- tetragonal Ti2MoBi [I4/mmm]: r2SCAN net spin moment 0.0 μB per atom
- hexagonal La5Pb3Se [P63/mcm]: PBE net spin moment 0.0 μB per atom